{"formula": "Sr2Pt3AuAs4", "sg": "P-4m2", "xc": "r²SCAN", "ρ × λ (worst axis) [×10⁻¹⁶ Ω m²]": 45.5}
{"formula": "hexagonal K₅Hg₃F₁₂", "sg": "#189", "xc": "HSE06", "computed bandgap [eV]": 0.0}
{"formula": "CuZnSe2", "sg": "Pmn21", "xc": "r²SCAN", "average Bader volume of Cu [Å³]": 14.4, "average Bader volume of Zn [Å³]": 14.5, "average Bader volume of Se [Å³]": 28.4}
{"formula": "BaTiO3", "sg": "Amm2", "xc": "r²SCAN", "average Bader volume of Ba [Å³]": 20.6, "average Bader volume of Ti [Å³]": 7.1, "average Bader volume of O [Å³]": 12.5}
{"formula": "orthorhombic Sr₂MgSnS₅", "sg": "#36", "xc": "r2SCAN + SOC", "valence-band spin splitting Δv [meV]": 5, "spin-splitting parameter α of the valence band [eV Å]": 0.20, "spin-splitting energy ΔE (CB) [meV]": 0.00, "conduction-band spin-splitting coefficient α [eV Å]": 0.06}
{"formula": "monoclinic Ca₂TiWO₆", "sg": "#14", "xc": "r2SCAN+U", "enthalpy of formation [eV/atom]": -3.0}
{"formula": "monoclinic GaAl₂P₃", "sg": "#9", "xc": "r2SCAN shifted to the HSE06 gap", "refractive index extrapolated to infinite wavelength": 2.79, "high-frequency dielectric constant": 7.77, "real refractive index (589 nm)": 2.99, "long-wavelength refractive-index anisotropy": 0.002, "birefringence value (Δn) at λ = 589 nm": 0.004, "photon energy at which the direct absorption coefficient reaches 1 μm⁻¹ [eV]": 3.36}
{"formula": "orthorhombic YCoS₃", "sg": "#62", "xc": "r²SCAN", "computed lowest direct bandgap [eV]": 0.60}